{"formula": "rhombohedral CsNiAsO4", "sg": "R-3, no. 148", "xc": "r2SCAN+U", "DOS effective mass md* of the conduction band [m0]": 0.43, "conduction band effective density of states Nc at 300 K [cm^-3]": 7.2e+18, "energy separation to the next conduction band of the same spin [eV]": 0.52, "mh* [m0]": 15, "density-of-states mass md* for holes [m0]": 14, "effective density of states in the valence band at 300 K [cm^-3]": 1.4e+21}
{"formula": "monoclinic RbNaFeCl4", "sg": "P2_1, no. 4", "xc": "r2SCAN+U+rVV10", "DOS effective mass md* of the conduction band [m0]": 14, "conduction band effective density of states Nc at 300 K [cm^-3]": 1.3e+21, "energy separation to the next conduction band of the same spin [eV]": 0.19, "density-of-states mass md* for holes [m0]": 25, "effective density of states in the valence band at 300 K [cm^-3]": 3.2e+21, "energy separation to the next valence band of the same spin [eV]": 0.82}
{"formula": "Ag2TaV2S6", "sg": "P-1", "xc": "r2SCAN", "DOS effective mass md* of the conduction band [m0]": 4.4, "conduction band effective density of states Nc at 300 K [cm^-3]": 2.3e+20, "energy separation to the next conduction band of the same spin [eV]": 0.02, "mh* [m0]": 1.8, "density-of-states mass md* for holes [m0]": 1.7, "effective density of states in the valence band at 300 K [cm^-3]": 5.7e+19}
{"formula": "La8O8Te3Se", "sg": "P4/mmm", "xc": "r2SCAN", "DOS effective mass md* of the conduction band [m0]": 1.0, "conduction band effective density of states Nc at 300 K [cm^-3]": 2.7e+19, "spacing of the two lowest CBs [eV]": 0.09, "mh* [m0]": 0.64, "density-of-states mass md* for holes [m0]": 4.0, "effective density of states in the valence band at 300 K [cm^-3]": 2e+20}
{"formula": "monoclinic K2Ce2MnSe6", "sg": "C2/m, no. 12", "xc": "r2SCAN+rVV10", "DOS effective mass md* of the conduction band [m0]": 18, "conduction band effective density of states Nc at 300 K [cm^-3]": 2e+21, "energy separation to the next conduction band of the same spin [eV]": 0.00, "energy offset to the CBM of the other spin channel [eV]": 0.11, "mh* [m0]": 12, "density-of-states mass md* for holes [m0]": 9.8}
{"formula": "monoclinic Cs3ErF6", "sg": "C2/m, no. 12", "xc": "r2SCAN", "DOS effective mass md* of the conduction band [m0]": 0.49, "conduction band effective density of states Nc at 300 K [cm^-3]": 8.6e+18, "spacing of the two lowest CBs [eV]": 1.38, "mh* [m0]": 7.6, "density-of-states mass md* for holes [m0]": 7.9, "effective density of states in the valence band at 300 K [cm^-3]": 5.6e+20}
{"formula": "CuHgSBr", "sg": "Pmma", "xc": "r2SCAN+rVV10", "DOS effective mass md* of the conduction band [m0]": 0.32, "conduction band effective density of states Nc at 300 K [cm^-3]": 4.5e+18, "spacing of the two lowest CBs [eV]": 0.62, "mh* [m0]": 1.1, "density-of-states mass md* for holes [m0]": 3.2, "effective density of states in the valence band at 300 K [cm^-3]": 1.4e+20}
{"formula": "tetragonal MgZnS2", "sg": "I-42d, no. 122", "xc": "r2SCAN", "DOS effective mass md* of the conduction band [m0]": 0.25, "conduction band effective density of states Nc at 300 K [cm^-3]": 3.1e+18, "spacing of the two lowest CBs [eV]": 0.51, "mh* [m0]": 1.1, "density-of-states mass md* for holes [m0]": 3.0, "effective density of states in the valence band at 300 K [cm^-3]": 1.3e+20}